Calculated properties

With PET-OMat-S (machine-learned potential), we obtain for Co$_{4}$Pt$_{5}$Cd intermetallic [P4/mmm, no. 123] a bulk modulus of 174 GPa.
Calculations on IrCuC$_{4}$ (iridium copper carbide) [Cmmm, no. 65] with HSE06 hybrid DFT yield a lowest zone-center optical phonon frequency (negative if imaginary) of 105.5 cm-1.
Calculations on C$_{3}$H$_{7}$NO$_{2}$Se [P2$_{1}$2$_{1}$2$_{1}$, no. 19] (at the lattice parameters of C$_{3}$H$_{7}$NO$_{2}$S) with r2SCAN+D3(BJ)-ATM (remark: doubtful) yield a hole effective mass (harmonic mean over directions) of 7.108 mₑ.
Calculations on Cu$_{10}$AlCo intermetallic [P$\bar{6}$2m, no. 189] with r2SCAN meta-GGA yield a reflectivity at 589 nm of 72.90 %, a 589 nm extinction coefficient of 4.156, a refractive index at 193 nm of 1.047 and a 193 nm extinction coefficient of 1.754.
With DFT (PBEsol), we obtain for CrPt$_{5}$ intermetallic [Pm, no. 6] (at the lattice parameters of CrAu$_{5}$) a net magnetic moment μ of 0.00 μB per atom.
Calculations on Hg1 S1 Se1 Zn1 [P3m1, no. 156] with MACE-MPA-0 (machine-learned potential) yield a formation energy of -0.45 eV/atom.
Calculations on Sc3CoRh2Pt6 [C2/m] (-2.4% biaxial strain in the (001) plane) with PBEsol+DMFT yield a max. long-lived d moment (PM state) of 1.509 μ_B, a largest equal-time local magnetic moment of any d shell of 1.825 μ_B and a QP mass enhancement of 2.268.
With DFT (PBEsol), we obtain for LaYCu$_{2}$O$_{4}$ (lanthanum yttrium copper oxide) [P$\bar{3}$m1, no. 164] a formation energy of -2.37 eV/atom.
Calculations on TiRuO$_{3}$ (titanium ruthenium oxide) [R$\bar{3}$m, no. 166] with v2-sregTM yield a net magnetic moment μ of 0.00 μB per atom.
Calculations on PbCdSn2Se4 [P2/m] with r2SCAN meta-GGA yield a G$_{VRH}$ of 25.97 GPa, an E$_{Hill}$ of 67.42 GPa, a Poisson's ratio from the Hill-averaged bulk and shear moduli of 0.298, a longitudinal acoustic velocity (polycrystalline average) of 3.654 km s⁻¹, a polycrystalline shear wave velocity of 1.960 km s⁻¹ and a θ$_{D}$ from elastic constants of 217.8 K.
With PET-MAD-S 1.6 (machine-learned potential), we obtain for Sc$_{3}$TiN$_{2}$ (scandium titanium nitride) [P6$_{3}$/mmc, no. 194] (pressure: 6 GPa) a mean atomic volume of 14.0 Å^3/atom.
With rMGGAC, we obtain for SrCu$_{2}$S$_{2}$ (strontium copper sulfide) [I4/mmm, no. 139] a computed energy band gap of 1.36 eV.